formula; system; method; remark; result
the aqueous oxidation of the Si-Si bond of Si(OH)3-SiH3 (a cluster model of silicon) by H2O2; 1 further explicit water, etchant at 1 mol/L, multistep oxidation; ωB97M-V/C-PCM//B3LYP-D4; "this method missed its lab check; the change with temperature is unreliable"; log10(k_Eyring/s⁻¹) per bond at 80 °C with 1 mol/L etchant -5.3
aqueous cleavage of the B-N bond of B(OH)2-NHB(NH2)2 (a cluster model of boron nitride) by H3PO4; with 3 extra explicit water molecules and 1 M etchant, via an associative route; PBE0-D3(BJ)/SMD//B3LYP-D4; "this method missed its lab check; the change with temperature is unreliable"; "log10(k_Eyring/s⁻¹) per bond at 80 °C with 1 mol/L etchant 5.6; log10(k_Eyring/s⁻¹) per bond at 160 °C with 1 mol/L etchant 4.9"
Si–N bond cleavage by H3PO4 at Si(NH2)2-NH in the Si(NH2)2NH(SiH2NH) ring (silicon nitride cluster model) in aqueous solution; with 3 extra explicit water molecules and 1 M etchant, via an associative route; LC-ωPBE-D3(BJ)/SMD//B3LYP-D4; "this method missed its lab check; the change with temperature is unreliable; ωB97M-V's Si-N barriers are far below those from measured etch rates"; "log10(k_Eyring/s⁻¹) per bond at 80 °C with 1 mol/L etchant 10.3; log10(k_Eyring/s⁻¹) per bond at 160 °C with 1 mol/L etchant 8.8"
Ge(GeH3)2(SiH3)-H + HF (Ge-H cleavage in water, SiGe cluster model); reactants plus 3 explicit H2O, etchant conc. 1 M, direct non-adduct route; r²SCAN-D4/SMD//B3LYP-D4; "this method missed its lab check; the change with temperature is unreliable; ωB97M-V's barriers for Ge and SiGe are far above those from measured etch rates"; log10(k_Eyring/s⁻¹) per bond at 80 °C with 1 mol/L etchant -8.1
Ge–Si bond-breaking reaction of the SiGe model cluster GeH2(SiH3)-SiH3 with HF and AcOH in water; 1 M pre-complexed etchant, +3 explicit H2O, direct reaction, no adduct formed; r²SCAN-D4/SMD//B3LYP-D4; "this method missed its lab check; the change with temperature is unreliable; ωB97M-V's barriers for Ge and SiGe are far above those from measured etch rates"; log10 of the reaction rate per bond in 1/s from the Eyring equation at 80 °C with the preassociated etchant complex at 1 M -12.3
OH⁻ attack on a Si(OSiH3)3-OSiH3 cluster representing SiO2 with Si–O bond rupture in aqueous medium; with 3 extra explicit water molecules and 1 M etchant, via an associative route; ωB97M-V/C-PCM//B3LYP-D4; "this method missed its lab check; the change with temperature is unreliable"; log10(k_Eyring/s⁻¹) per bond at 80 °C with 1 mol/L etchant 3.0
the aqueous cleavage of the Si-Si bond of Si(OH)-Si under the dimer of a nine-atom cage cut from Si(100) and capped with H (a cluster model of silicon) by water; 3 further explicit waters, in pure water, direct path with no adduct; PBE0-D3(BJ)/SMD//B3LYP-D4; "this method missed its lab check; the change with temperature is unreliable"; "log₁₀(k_TST/s⁻¹) per bond (pure H₂O, 80 °C) -1.9; log₁₀(k_TST/s⁻¹) per bond (pure H₂O, 160 °C) -0.8"
aqueous cleavage of the Hf-O bond of Hf(OH)3-OSi(OH)3 (a cluster model of a silicate of Hf) by acid hydrolysis with H3O⁺; 3 more waters included explicitly, 1 mol dm⁻³ etchant, proceeds by hydrolysis; r²SCAN-D4/SMD//B3LYP-D4; "this method missed its lab check; the change with temperature is unreliable; the metal has fewer neighbors than in many solids, so may react far more easily than its film; the metal may hold too few waters; ωB97M-V's barriers on metals are below measured ones; forms with a further bridge, which can be much lower, were left out"; "log10(k_Eyring/s⁻¹) per bond at 80 °C with 1 mol/L etchant 3.9; log10(k_Eyring/s⁻¹) per bond at 160 °C with 1 mol/L etchant 5.3"
Ge(SiH3)3-H + HF (Ge-H cleavage in water, SiGe cluster model); reactants plus 3 explicit H2O, etchant conc. 1 M, direct non-adduct route; r²SCAN-D4/SMD//B3LYP-D4; "this method missed its lab check; the change with temperature is unreliable; ωB97M-V's barriers for Ge and SiGe are far above those from measured etch rates"; log10(k_Eyring/s⁻¹) per bond at 80 °C with 1 mol/L etchant -8.3
the aqueous cleavage of the In-O bond of In(OH)2(H2O)-OSn(OH)3 (a cluster model of an oxide of In, Ga, Zn or Sn, such as IGZO or ITO) by HF with H3O⁺; 3 further explicit waters, etchant at 1 mol/L, its parts already together, a path on which the metal first binds the new group; ωB97M-V/C-PCM//B3LYP-D4; "this method missed its lab check; the change with temperature is unreliable; the metal has fewer neighbors than in many solids, so may react far more easily than its film; the metal may hold too few waters; ωB97M-V's barriers on metals are below measured ones; forms with a further bridge, which can be much lower, were left out"; log10 of the reaction rate per bond in 1/s from the Eyring equation at 80 °C with the preassociated etchant complex at 1 M 2.2
aqueous-phase scission of the germanium–silicon bond in GeH2(SiH3)-SiH3 (a molecular model for SiGe) by the F⁻ ion; reactants plus 3 explicit H2O, etchant conc. 1 M, direct non-adduct route; DLPNO-CCSD(T)/CBS//B3LYP-D4 plus ωB97M-V/SMD solvation; "this method missed its lab check; the change with temperature is unreliable; ωB97M-V's barriers for Ge and SiGe are far above those from measured etch rates"; log10(k_Eyring/s⁻¹) per bond at 80 °C with 1 mol/L etchant -16.2
aqueous cleavage of the Si-Sb bond of SiH2(OH)-SbH2 (a cluster model of antimony-doped silicon) by OH⁻; with 3 extra explicit water molecules and 1 M etchant, via an associative route; DLPNO-CCSD(T)/CBS//B3LYP-D4 plus ωB97M-V/SMD solvation; "this method missed its lab check; the change with temperature is unreliable"; log10(k_Eyring/s⁻¹) per bond at 80 °C with 1 mol/L etchant 3.6
aqueous cleavage of the Si-O bond of Si(CH(CH3)2)(OH)2-OSiH3 (a cluster model of a low-k film or a silane's monolayer) by water; extra explicit H2O: 3, medium: pure water, mechanism: associative; PBE0-D3(BJ)/SMD//B3LYP-D4; "this method missed its lab check; the change with temperature is unreliable"; "log₁₀(k_TST/s⁻¹) per bond (pure H₂O, 80 °C) -4.7; log₁₀(k_TST/s⁻¹) per bond (pure H₂O, 160 °C) -3.3"
Si–N scission reaction between F⁻ and a water-solvated silicon nitride cluster (SiF3-N(SiH3)2); with 3 extra explicit water molecules and 1 M etchant, via an associative route; DLPNO-CCSD(T)/CBS//B3LYP-D4 plus ωB97M-V/SMD solvation; "this method missed its lab check; the change with temperature is unreliable; ωB97M-V's Si-N barriers are far below those from measured etch rates"; log10(k_Eyring/s⁻¹) per bond at 80 °C with 1 mol/L etchant 1.1
B-O cleavage by aqueous OH⁻ etchant in a B(OH)F-OSi(OH)3 cluster model of BSG (borosilicate glass); with 3 extra explicit water molecules and 1 M etchant, via an associative route; r²SCAN-D4/SMD//B3LYP-D4; "this method missed its lab check; the change with temperature is unreliable"; log10(k_Eyring/s⁻¹) per bond at 80 °C with 1 mol/L etchant 4.2
Si-Si bond cleavage by aqueous HF2⁻ in the Si(OSiH3)(SiH3)2-SiH3 cluster model of silicon beneath its native oxide; reactants plus 3 explicit H2O, etchant conc. 1 M, direct non-adduct route; ωB97M-V/C-PCM//B3LYP-D4; "this method missed its lab check; the change with temperature is unreliable; B3LYP-D4 and ωB97M-V disagree, so the saddle may be misplaced; a lower path may exist"; log10(k_Eyring/s⁻¹) per bond at 80 °C with 1 mol/L etchant -3.6
breaking of the boron–oxygen bond of B(OH)2–OSi(OH)3, a molecular model of borosilicate glass, by HF together with the H3O⁺ ion in water; reactants plus 3 explicit H2O, preformed etchant complex conc. 1 M, associative mechanism; PBE0-D3(BJ)/SMD//B3LYP-D4; "this method missed its lab check; the change with temperature is unreliable"; log10 of the reaction rate per bond in 1/s from the Eyring equation at 80 °C with the preassociated etchant complex at 1 M 4.4
Si–O scission by 2 HF(aq) in the Si(OSiH3)3-OH cluster representing SiO2; reactants plus 3 explicit H2O, preformed etchant complex conc. 1 M, associative mechanism; ωB97M-V/C-PCM//B3LYP-D4; "this method missed its lab check; the change with temperature is unreliable"; log10 of the reaction rate per bond in 1/s from the Eyring equation at 80 °C with the preassociated etchant complex at 1 M -0.3
aqueous cleavage of the Si-O bond of Si(OH)3-OCH3 (a cluster model of deposited SiO2) by HF with H3O⁺; reactants plus 3 explicit H2O, preformed etchant complex conc. 1 M, associative mechanism; ωB97M-V/C-PCM//B3LYP-D4; "this method missed its lab check; the change with temperature is unreliable"; log10 of the reaction rate per bond in 1/s from the Eyring equation at 80 °C with the preassociated etchant complex at 1 M 2.1
hydrolytic cleavage of the silicon–oxygen bond of the SiO2 model compound Si(OSiH3)2F-OSiH3 facilitated by aqueous NH3; with 3 extra explicit water molecules and 1 M etchant, via an associative route; ωB97M-V/C-PCM//B3LYP-D4; "this method missed its lab check; the change with temperature is unreliable"; log10(k_Eyring/s⁻¹) per bond at 80 °C with 1 mol/L etchant 2.2
the aqueous cleavage of the Si-Si bond of Si(SiH3)(OH)2-SiH3 (a cluster model of silicon) by F⁻; 3 further explicit waters, etchant at 1 mol/L, associative path; DLPNO-CCSD(T)/CBS//B3LYP-D4 plus ωB97M-V/SMD solvation; "this method missed its lab check; the change with temperature is unreliable"; log10(k_Eyring/s⁻¹) per bond at 80 °C with 1 mol/L etchant 3.7
aqueous cleavage of the B-O bond of B(OH)2-OSi(OH)3 (a cluster model of borosilicate glass) by HO2⁻ (keeping its O-O bond); with 3 extra explicit water molecules and 1 M etchant, via an associative route; r²SCAN-D4/SMD//B3LYP-D4; "this method missed its lab check; the change with temperature is unreliable"; log10(k_Eyring/s⁻¹) per bond at 80 °C with 1 mol/L etchant 6.0
Si etch reaction in which HO2⁻(aq) cleaves the Si-Si bond of the model cluster SiH(SiH3)2-SiH3 and retains its own O-O bond; with 3 extra explicit water molecules and 1 M etchant, via an associative route; PBE0-D3(BJ)/SMD//B3LYP-D4; "this method missed its lab check; the change with temperature is unreliable"; log10(k_Eyring/s⁻¹) per bond at 80 °C with 1 mol/L etchant -0.9
the aqueous cleavage of the Si-O bond of Si(NH2)2(OH)-OSiH3 (a cluster model of silicon oxynitride) by H3PO4; 3 further explicit waters, etchant at 1 mol/L, associative path; LC-ωPBE-D3(BJ)/SMD//B3LYP-D4; "this method missed its lab check; the change with temperature is unreliable; probably overstates the barrier, as another protonated group would leave first; a lower path may exist"; "log10(k_Eyring/s⁻¹) per bond at 80 °C with 1 mol/L etchant 1.6; log10(k_Eyring/s⁻¹) per bond at 160 °C with 1 mol/L etchant 3.7"
Si-N bond-breaking reaction in wet etching of silicon nitride by aqueous H3PO4 plus H3O⁺ (cluster model SiF3-N(SiH3)2); reactants plus 3 explicit H2O, preformed etchant complex conc. 1 M, associative mechanism; PBE0-D3(BJ)/SMD//B3LYP-D4; "this method missed its lab check; the change with temperature is unreliable; ωB97M-V's Si-N barriers are far below those from measured etch rates"; "log10 of the reaction rate per bond in 1/s from the Eyring equation at 80 °C with the preassociated etchant complex at 1 M 5.8; log10 of the reaction rate per bond in 1/s from the Eyring equation at 160 °C with the preassociated etchant complex at 1 M 5.3"
silicon–oxygen bond rupture in a cluster model of P2O5–SiO2 glass, SiF3-OPO(OH)2, through acid hydrolysis with the H3O⁺ ion in aqueous media; with 3 extra explicit water molecules and 1 M etchant, via an associative route; r²SCAN-D4/SMD//B3LYP-D4; "this method missed its lab check; the change with temperature is unreliable; probably too high, as the hydronium must stay beside the bond"; "log10(k_Eyring/s⁻¹) per bond at 80 °C with 1 mol/L etchant 7.8; log10(k_Eyring/s⁻¹) per bond at 160 °C with 1 mol/L etchant 6.6"
the aqueous oxidation of the Ge-H bond of GeH3-H by H2O2; 3 further explicit waters, etchant at 1 mol/L, one-step oxidation; DLPNO-CCSD(T)/CBS//B3LYP-D4 plus ωB97M-V/SMD solvation; "this method missed its lab check; the change with temperature is unreliable; B3LYP-D4 and ωB97M-V disagree, so the saddle may be misplaced; ωB97M-V's barriers for Ge and SiGe are far above those from measured etch rates"; log10(k_Eyring/s⁻¹) per bond at 80 °C with 1 mol/L etchant -8.8
attack by H3PO4(aq) on the SiON model cluster Si(NHSiH3)2(OH)-OSiH3 with rupture of the Si–O bond; with 3 extra explicit water molecules and 1 M etchant, via an associative route; PBE0-D3(BJ)/SMD//B3LYP-D4; "this method missed its lab check; the change with temperature is unreliable"; "log10(k_Eyring/s⁻¹) per bond at 80 °C with 1 mol/L etchant 1.4; log10(k_Eyring/s⁻¹) per bond at 160 °C with 1 mol/L etchant 1.2"
Si(GeH3)2(SiH3)-H + H2O2 reaction (aqueous Si-H oxidation, cluster model of SiGe); explicit solvation by 3 extra waters, 1 molar etchant, oxidation in more than one elementary step; PBE0-D3(BJ)/SMD//B3LYP-D4; "this method missed its lab check; the change with temperature is unreliable"; log10(k_Eyring/s⁻¹) per bond at 80 °C with 1 mol/L etchant -7.9
the aqueous cleavage of the Si-F bond of Si(OSiH3)(OH)2-F (a cluster model of fluorinated SiO2) by water (helped by HF); 3 further explicit waters, etchant at 1 mol/L, associative path; r²SCAN-D4/SMD//B3LYP-D4; "this method missed its lab check; the change with temperature is unreliable"; log10(k_Eyring/s⁻¹) per bond at 80 °C with 1 mol/L etchant 1.2
oxidation of the Si–Si bond in the silicon cluster model Si(SiH3)2(OH)-SiH3 by HO2⁻ in aqueous solution; explicit solvation by 3 extra waters, 1 molar etchant, oxidation in more than one elementary step; PBE0-D3(BJ)/SMD//B3LYP-D4; "this method missed its lab check; the change with temperature is unreliable"; log10(k_Eyring/s⁻¹) per bond at 80 °C with 1 mol/L etchant 6.6
the aqueous oxidation of the Si-H bond of SiH(SiH3)2-H (a cluster model of silicon) by HO2⁻; 1 further explicit water, etchant at 1 mol/L, multistep oxidation; r²SCAN-D4/SMD//B3LYP-D4; "this method missed its lab check; the change with temperature is unreliable; with so few waters the separated reactants lie too high, so the etchant seems too reactive"; log10(k_Eyring/s⁻¹) per bond at 80 °C with 1 mol/L etchant 8.1